First-principles data

Zn2InGaSb2Te2 (P1)
functional: r2SCAN+rVV10
bulk modulus B: 49 GPa

Ca6Au2Si9 (Fmmm)
functional: r²SCAN
bulk modulus B: 68 GPa

orthorhombic La3GeTe2 (Immm)
functional: r2SCAN+D4
bulk modulus B: 58 GPa

orthorhombic CdS2 (Pnnm)
functional: r2SCAN+rVV10
bulk modulus B: 69 GPa

B2 RhBe
functional: r²SCAN
bulk modulus B: 225 GPa

hexagonal GaTi4N3 (P63/mmc)
functional: r²SCAN
bulk modulus B: 217 GPa

tetragonal AgZnTe2 (I-42d)
functional: r²SCAN
bulk modulus B: 47 GPa

triclinic Sr10CoFe4Mo5O30 (P-1)
functional: r2SCAN+U
bulk modulus B: 142 GPa

monoclinic MgAlGeN3 (Cc)
functional: r²SCAN
bulk modulus B: 178 GPa

UOTe (P4/nmm)
functional: r2SCAN+rVV10
bulk modulus B: 87 GPa

monoclinic FeCo4Ga (C2/m)
functional: r²SCAN
bulk modulus B: 181 GPa

orthorhombic Cr2VO5 (Cmcm)
functional: r²SCAN
bulk modulus B: 198 GPa

Rb3Ba5TiNb3O15(O2) (P1)
functional: r²SCAN
bulk modulus B: 51 GPa

La5InN4 (P63/mmc)
functional: r²SCAN
bulk modulus B: 89 GPa

triclinic Mg3HfBe2B26 (P-1)
functional: r²SCAN
bulk modulus B: 177 GPa

rhombohedral Zn3BeS4 (R3m)
functional: r²SCAN
bulk modulus B: 82 GPa